Simulation summary

When the reaction O-B(OEt)2* + H2O → O-B(OH)(OEt)* + EtOH (co-reactant's ligand exchange; following O-H* + B(OEt)3 → O-B(OEt)2* + EtOH; the grafted B is bonded to one O of the surface) on α-cristobalite SiO2(101) with 4.9 single silanols per nm² (1.63 nm² cell) is calculated with transition-state theory on rev-vdW-DF2//r2SCAN+rVV10 (remark: r2SCAN+rVV10 missed its lab check on barriers; the products lie above the transition state), the log10 of the rate constant of crossing the barrier in s⁻¹ (from the adsorbed state, 300 °C) is 6.9 and the log10 of the rate constant of crossing the barrier in s⁻¹ (from the adsorbed state, 400 °C) is 7.6.